First-principles data

r²SCAN+rVV10 run on Se2 Sr1 Zn1 in I-42d finished: smallest splitting between the lowest and next conduction bands near the conduction band minimum = 0.68 eV, electron effective mass in the lightest direction = 0.20 m0, electron effective mass in the heaviest direction = 0.21 m0, absolute CBM offset between spin channels = 0.00 eV, energy separation to the next conduction band at the CBM = 0.81 eV, smallest energy separation to the next band among states near the valence band maximum = 1.10 eV
r²SCAN+rVV10 run on Sr3Ga3N5 in P-1 finished: smallest splitting between the lowest and next conduction bands near the conduction band minimum = 1.57 eV, electron effective mass in the lightest direction = 0.21 m0, electron effective mass in the heaviest direction = 0.27 m0, absolute CBM offset between spin channels = 0.00 eV, energy separation to the next conduction band at the CBM = 1.78 eV, smallest energy separation to the next band among states near the valence band maximum = 0.14 eV
r²SCAN+U+rVV10 run on double perovskite Sr₂NiUO₆ finished: smallest splitting between the lowest and next conduction bands near the conduction band minimum = 0.04 eV, absolute CBM offset between spin channels = 0.00 eV, energy separation to the next conduction band at the CBM = 0.05 eV, smallest energy separation to the next band among states near the valence band maximum = 0.06 eV, hole effective mass in the lightest direction = 0.96 m0, maximum eigenvalue of the hole effective-mass tensor = 4.15 m0
r²SCAN+rVV10 run on ordered Mg₀.₅Cd₀.₅Se in P-4m2 finished: smallest splitting between the lowest and next conduction bands near the conduction band minimum = 1.60 eV, electron effective mass in the lightest direction = 0.17 m0, electron effective mass in the heaviest direction = 0.19 m0, absolute CBM offset between spin channels = 0.00 eV, energy separation to the next conduction band at the CBM = 1.67 eV, smallest energy separation to the next band among states near the valence band maximum = 0.00 eV
r²SCAN+U+rVV10 run on erbium orthochromite (ErCrO₃) in Pnma finished: smallest splitting between the lowest and next conduction bands near the conduction band minimum = 0.00 eV, electron effective mass in the lightest direction = 1.20 m0, electron effective mass in the heaviest direction = 1.76 m0, absolute CBM offset between spin channels = 0.00 eV, energy separation to the next conduction band at the CBM = 0.04 eV, smallest energy separation to the next band among states near the valence band maximum = 0.00 eV
r²SCAN+rVV10 run on S4 Te1 Tl2 in C2/m finished: smallest splitting between the lowest and next conduction bands near the conduction band minimum = 0.33 eV, electron effective mass in the lightest direction = 0.27 m0, electron effective mass in the heaviest direction = 0.96 m0, absolute CBM offset between spin channels = 0.00 eV, energy separation to the next conduction band at the CBM = 0.58 eV, smallest energy separation to the next band among states near the valence band maximum = 0.70 eV
r²SCAN+rVV10 run on Bi1 S3 Sc1 in R3c finished: smallest splitting between the lowest and next conduction bands near the conduction band minimum = 0.00 eV, electron effective mass in the lightest direction = 0.55 m0, electron effective mass in the heaviest direction = 1.66 m0, absolute CBM offset between spin channels = 0.00 eV, energy separation to the next conduction band at the CBM = 0.16 eV, smallest energy separation to the next band among states near the valence band maximum = 0.23 eV
r2SCAN run on Be1 O3 Zn2 in Imm2 (remark: or more) finished: smallest splitting between the lowest and next conduction bands near the conduction band minimum = 5.00 eV, energy separation to the next conduction band at the CBM = 5.00 eV
r²SCAN+rVV10 run on zinc fluosilicate (ZnSiF₆) in R-3 (remark: or more) finished: smallest splitting between the lowest and next conduction bands near the conduction band minimum = 5.00 eV, energy separation to the next conduction band at the CBM = 5.00 eV
r²SCAN+rVV10 run on In2 S4 Te1 in I4/m finished: smallest splitting between the lowest and next conduction bands near the conduction band minimum = 0.93 eV, electron effective mass in the lightest direction = 0.31 m0, electron effective mass in the heaviest direction = 0.33 m0, absolute CBM offset between spin channels = 0.00 eV, energy separation to the next conduction band at the CBM = 1.13 eV, smallest energy separation to the next band among states near the valence band maximum = 0.36 eV
r²SCAN+rVV10 run on Cu1 K1 Nd2 S4 in Cmcm finished: smallest splitting between the lowest and next conduction bands near the conduction band minimum = 0.00 eV, electron effective mass in the lightest direction = 0.31 m0, electron effective mass in the heaviest direction = 2.43 m0, absolute CBM offset between spin channels = 0.00 eV, energy separation to the next conduction band at the CBM = 0.17 eV, smallest energy separation to the next band among states near the valence band maximum = 0.03 eV
r²SCAN+rVV10 run on CdBeSe2 in P-4m2 finished: smallest splitting between the lowest and next conduction bands near the conduction band minimum = 1.22 eV, electron effective mass in the lightest direction = 0.17 m0, electron effective mass in the heaviest direction = 0.21 m0, absolute CBM offset between spin channels = 0.00 eV, energy separation to the next conduction band at the CBM = 1.30 eV, smallest energy separation to the next band among states near the valence band maximum = 0.00 eV